Computed values

compound  symmetry  functional  magnetic moment [μ_B/atom]
tetragonal Fe2PtGa  P4/mmm, no. 123  DFT-r2SCAN  1.41
monoclinic NiFe3V2O8  C2/m, no. 12  DFT-r2SCAN  0.57
KLi2P  R-3m  DFT-r2SCAN  0.00
hexagonal delafossite CuScO2  -  DFT-PBE  0.00
monoclinic RbMnO2  P2_1/m, no. 11  r²SCAN+U+rVV10  0.00
CsKHg2Cl6  I422  HSEsol  0.00
trigonal Ba8YNi  P-3m1, no. 164  DFT-r2SCAN  0.02
trigonal Li2CeN2  P-3m1, no. 164  DFT-PBE  0.00
monoclinic K2Cu2NiO4  C2/m, no. 12  DFT-r2SCAN  0.00
tetragonal NiBe3  P4/mmm, no. 123  DFT-r2SCAN  0.00
tetragonal Li2B2O3F2  I-4, no. 82  DFT-r2SCAN  0.00
monoclinic KBaSrBiO5  Cc, no. 9  DFT-r2SCAN  0.00